First-principles data

| Crystal | Space group | Method | Wavelength (dip in reflectance) [nm] | Reflectance (dip in reflectance) [%] |
|---|---|---|---|---|
| strontium indium germanide (Sr₃In₄Ge₄) | Immm | r2SCAN | 480 | 56 |
| LaMg4Ag2 | Cmmm | r2SCAN | 480 | 59 |
| LaAs2 | I41/amd | r2SCAN | 480 | 43 |
| Sc₄GaC₂S | P6̄m2 | r2SCAN | 400 | 29 |
| calcium copper tin antimonide (Ca₂Cu₄SnSb₃) | P4̄m2 | r2SCAN | 650 | 38 |
| Mn₂IrGa intermetallic | P4/mmm | r2SCAN | 480 | 49 |
| strontium palladium silicide (SrPd₃Si₂) | Imma | r2SCAN | 650 | 38 |
| titanium indium gallium nitride (Ti₄InGaN₂) | P6̄m2 | r2SCAN | 740 | 51 |
| barium strontium palladium arsenide (BaSrPd₂As₄) | Amm2 | r2SCAN | 440 | 32 |
| lanthanum rhodium tin germanide (LaRh₂SnGe) | P4/nmm | r2SCAN | 480 | 41 |
| SrCaGa2Si2 | P63/mmc | r2SCAN | 700 | 28 |
| Hf₂Mo intermetallic | I4/mmm | r2SCAN | 550 | 43 |
| yttrium scandium telluride (Y₂ScTe₃) | Immm | r2SCAN+rVV10 | 510 | 10 |
| strontium nickel copper silicide (SrNiCuSi₂) | I4̄m2 | r2SCAN | 530 | 33 |
| GaSbS | Cmc2₁ | r2SCAN+rVV10 | 400 | 23 |
| Ta₃Rh₂Pt₃ intermetallic | Immm | r2SCAN | 700 | 55 |